| compound | space group | system | method | remark | result |
|---|---|---|---|---|---|
| monoclinic Si11C3 | Cm | - | r2SCAN | - | lattice parameter a 6.084 Å; cell parameter along the b axis 3.513 Å; unit-cell parameter c 20.96 Å |
| monoclinic Tl3In2I5 | C2/m | - | HSE06 | - | min. internuclear distance 3.524 Å |
| trigonal HfPdNiAl | P-3m1 | (11-20) surface, d_slab = 10.4 Å | HISS | doubtful: it includes the strain energy of another functional's geometry | γ_surf 2.10 J m-2 |
| tetragonal Ti3InAl2 | P4/mmm | (110) surface, d_slab = 6.1 Å | r2SCAN+SOC | - | computed Eg 0.00 eV |
| orthorhombic LaLuCr2CSi2 | Cmcm | - | LDA | doubtful: it includes the strain energy of another functional's geometry | ΔHf -0.47 eV atom⁻¹ |
| tetragonal Zr2WSi2 | P4/mbm | (100) surface, d_slab = 13.3 Å | r2SCAN | - | average distance from each atom to its closest neighbor 2.573 Å; geometric slab thickness excluding atomic radii 12.13 Å; min. internuclear distance 2.426 Å |
| CuAg3TiTe4 | I222 | - | PET-OMat-S (machine-learned potential) | - | incompressibility 39 GPa |
| monoclinic Sr6AgIn | C2/m | neutral point defect V_Ag, pure-element reservoirs, 32-atom supercell | PET-MAD-S 1.6 (machine-learned potential) | - | formation energy E_f 0.58 eV |